{"formula": "AlH(N(CH3)3) on Mo(110)", "xc": "rev-vdW-DF2", "shortest adsorbate-to-substrate Al–Mo bond distance [angstrom]": 2.53, "shortest adsorbate-to-substrate H–Mo bond distance [angstrom]": 1.85, "d(Al–N) in the adsorbate [angstrom]": 2.02, "d(C–N) in the adsorbate [angstrom]": 1.49, "d(Al–H) in the adsorbate [angstrom]": 1.79}